Task: estimate the MACE-MPA-0 (machine-learned potential) result for Cs₂RuI₆ (Fm3̄m, cubic).
Answer: lowest zone-center optical phonon frequency (negative if imaginary) 15.46 cm-1

Q: What does PET-OMat-S (machine-learned potential) give for Ta4MgC2As (P-6m2)?
A: The lowest zone-center optical phonon frequency (negative if imaginary) is 60.82 cm-1.

Task: estimate the PBEsol result for MnGa₂PO₈ (Cmmm, orthorhombic).
Answer: lowest zone-center optical phonon frequency (negative if imaginary) 110.8 cm-1

Task: estimate the BEEF-vdW result for HgTa₂O₆ (P4₂/mnm, tetragonal).
Answer: lowest zone-center optical phonon frequency (negative if imaginary) 38.33 cm-1

Task: estimate the PET-MAD-S 1.6 (machine-learned potential) result for MgSn₃C₄N₈ (R3̄m, rhombohedral).
Answer: lowest zone-center optical phonon frequency (negative if imaginary) -167.1 cm-1

Task: estimate the PBEsol result for AgZnAs (P63mc).
Answer: lowest zone-center optical phonon frequency (negative if imaginary) 28.53 cm-1

Q: What does MACE-MPA-0 (machine-learned potential) give for Sr₂As₂O₂Se₃ (C2/m, monoclinic)?
A: The lowest zone-center optical phonon frequency (negative if imaginary) is -80.57 cm-1.

Task: estimate the PBEsol result for CaPt₄In₂Sn (R3̄m, rhombohedral).
Answer: lowest zone-center optical phonon frequency (negative if imaginary) 13.76 cm-1

Q: What does GFN1-xTB (tight binding) give for In₅PAs₄ (I4/mmm, tetragonal)?
A: The lowest zone-center optical phonon frequency (negative if imaginary) is -41.54 cm-1.

Q: What does optB86b-vdW give for Hf₂N₂Se (Immm, orthorhombic)?
A: The lowest zone-center optical phonon frequency (negative if imaginary) is 46.06 cm-1.

Task: estimate the PET-OMAD-S (machine-learned potential) result for WCd₆ (Fm3̄m, cubic).
Answer: lowest zone-center optical phonon frequency (negative if imaginary) 37.29 cm-1

Task: estimate the SevenNet-l3i5+D3(BJ) (machine-learned potential) result for Rb₃SbO₄ (Imm2, orthorhombic).
Answer: lowest zone-center optical phonon frequency (negative if imaginary) -86.44 cm-1

Task: estimate the PET-OMat-S (machine-learned potential) result for KAuH₃ (I4/mmm, tetragonal).
Answer: lowest zone-center optical phonon frequency (negative if imaginary) 44.17 cm-1

Q: What does PBEsol give for CoRu₇ (Fm3̄m, cubic)?
A: The lowest zone-center optical phonon frequency (negative if imaginary) is 113.0 cm-1.

Task: estimate the PET-OMat-S (machine-learned potential) result for Ti₅TaRu₆ (Cmmm, orthorhombic).
Answer: lowest zone-center optical phonon frequency (negative if imaginary) 124.9 cm-1

Task: estimate the MACE-MPA-0 (machine-learned potential) result for TiNbRu₂Co₂ (Imm2, orthorhombic).
Answer: lowest zone-center optical phonon frequency (negative if imaginary) -32.84 cm-1